Computed values

compound & symmetry & system & method & remark & base-10 logarithm of the solid solubility of bromine at 100 °C in atoms per matrix atom & base-10 logarithm of the solid solubility of bromine at 400 °C in atoms per matrix atom & base-10 logarithm of the solid solubility of bromine at 800 °C in atoms per matrix atom \\
\hline
Co & Fm-3m, cubic & interstitial Br atom (Br_i), ferromagnetic, under 1 bar each of HBr and H2, if no compound forms & RPBE & not checked against measurements; the small cell strains the interstitial, raising its energy & -93.9 & -53.8 & -35.0 \\
WN & Pm-3m, cubic & interstitial Br atom (Br_i), Br takes a site of N and pushes that atom out, under 1 bar each of HBr and H2, if no compound forms & r²SCAN & not checked against measurements; the lowest interstitial has a host atom off its site, which may take a high barrier to reach; in the undisturbed crystal it would dissolve less, bind to vacancies much more strongly and perhaps move faster; the small cell strains the interstitial, raising its energy & -83.7 & -48.4 & -31.9 \\
IrSi & Pnma & interstitial Br, Br takes a site of Si and pushes that atom out, under 1 bar each of HBr and H2, if no compound forms & PBEsol on rescaled r2SCAN geometries & not checked against measurements; the lowest interstitial has a host atom off its site, which may take a high barrier to reach; the small cell strains the interstitial, raising its energy & -87.8 & -50.9 & -33.7 \\
Ni & Fm-3m, cubic & Br bound to a monovacancy, ferromagnetic, vacancies in equilibrium, under 1 bar of Br2, if no compound forms & RPBE & not checked against measurements & -41.3 & -24.5 & -16.7 \\
TiAl3 & I4/mmm, tetragonal & interstitial Br atom (Br_i), Br takes a site of Al and pushes that atom out, under 1 bar of Br2, if no compound forms & r²SCAN & not checked against measurements & -67.4 & -39.2 & -26.0 \\
RhSi & Pnma, orthorhombic & interstitial Br atom (Br_i), Br takes a site of Si and pushes that atom out, under 1 bar of Br2, if no compound forms & RPBE on rescaled r2SCAN geometries & not checked against measurements; the lowest interstitial has a host atom off its site, which may take a high barrier to reach; the small cell strains the interstitial, raising its energy & -82.6 & -47.8 & -31.6 \\
RhAl & Pm-3m, cubic & interstitial Br atom (Br_i), under 1 bar each of HBr and H2, if no compound forms & RPBE on rescaled r2SCAN geometries & not checked against measurements; the small cell strains the interstitial, raising its energy & -130.7 & -74.6 & -48.5 \\